Calculated properties

When RbNbI4Cl2 (P-1) is calculated with hybrid DFT (HSE06) (remark: doubtful: it includes the strain energy of another functional's geometry), the alloy formation enthalpy from the R-3 parent compounds RbNbCl6 and RbNbI6 is 8.999 meV per atom.